With r2SCAN+U, we obtain for orthorhombic La3MoO7 [#19] a volume of 14.9 Å³/atom.